{"formula": "monoclinic Ag3POSe3", "sg": "Cm, #8", "xc": "DFT (LDA)", "remark": "doubtful: it includes the strain energy of another functional's geometry", "heat of formation [eV/atom]": -0.31}
{"formula": "ZnAc2O4", "sg": "I4/mmm", "case": "+1% biaxial strain in the (001) plane", "xc": "r2SCANh", "calculated bandgap [eV]": 2.31}
{"formula": "trigonal GaAlB2P4", "sg": "P3m1, #156", "xc": "HSE12", "calculated bandgap [eV]": 1.27}
{"formula": "tetragonal ScTaRuIn", "sg": "P4mm, #99", "xc": "PET-MAD-S 1.6 (machine-learned potential)", "lowest zone-center optical phonon frequency (negative if imaginary) [cm-1]": 79.51}
{"formula": "monoclinic Pd5NiGe4", "sg": "Pm, #6", "case": "+1.5% axial strain in the [100] direction", "xc": "hybrid DFT (HSE06)", "calculated bandgap [eV]": 0.00}
{"formula": "cubic Pt7In", "sg": "Fm-3m, #225", "xc": "MS1", "heat of formation [eV/atom]": -0.18}
{"formula": "WIrNi2Ge2", "sg": "P4mm", "xc": "PET-OMat-S (machine-learned potential)", "bulk modulus [GPa]": 207}
{"formula": "Pd3TeSe5", "sg": "R3", "case": "on the lattice of Pt3TeSe5", "xc": "PBEsol+DMFT", "maximum PM-phase persistent d-shell moment [μB]": 0.027, "instantaneous d-shell moment (maximum over sites) [μB]": 0.938, "mass enhancement m*/m": 1.035}